When Mo3InTe3 in P63/m (+3% biaxial strain in the (0001) plane) is calculated with PET-OMAD-S (machine-learned potential), the strain energy is 7.745 meV per atom and the average in-plane stress (tensile positive) is 1.506 GPa.
We ran r2SCAN meta-GGA on monoclinic Zr₂HfCo₆Si₆ in C2/m, #12 (ε_biax = +1.6% in the (001) plane) (remark: doubtful) and found that its strain energy is 8.329 meV per atom.
We ran DFT (PBE) on orthorhombic ordered Sn₀.₁₂₅Si₀.₃₇₅Ge₀.₅ in Amm2, #38 (ε_biax = +2.4% in the (010) plane) and found that its strain energy is 11.93 meV per atom and its average in-plane stress (tensile positive) is 3.203 GPa.
We ran rigid-ion Morse (force field) on monoclinic Sc₂O₃ in C2/m, #12 (-3.6% [001] uniaxial strain, lateral dimensions fixed) and found that its strain energy is 17.57 meV per atom and its stress along the uniaxial loading direction (positive for tension) is -13.49 GPa.
We ran DFT (PBE) on orthorhombic CdLi₂SiO₄ in C222₁, #20 (+1% [001] uniaxial strain) and found that its strain energy is 0.266 meV per atom and its stress along the uniaxial loading direction (positive for tension) is 0.821 GPa.
We ran CHGNet 0.3.0 (machine-learned potential) on zincblende BN (ε_biax = +3% in the (111) plane) and found that its strain energy is 23.56 meV per atom and its average in-plane stress (tensile positive) is 20.46 GPa.
We ran MACE-MPA-0 (machine-learned potential) on Sn4S5Se3 in R3m (-1.6% biaxial strain in the (0001) plane) and found that its strain energy is 3.650 meV per atom and its average in-plane stress (tensile positive) is -1.464 GPa.
When monoclinic HfSe₂ in P2₁/c, #14 (ε_biax = +2% in the (100) plane) is calculated with r2SCAN meta-GGA, the strain energy is 9.108 meV per atom and the average in-plane stress (tensile positive) is 3.077 GPa.